When Ta3Nb5 [Im-3m] is calculated with SOGGA, the volume is 17.5 Å3/atom.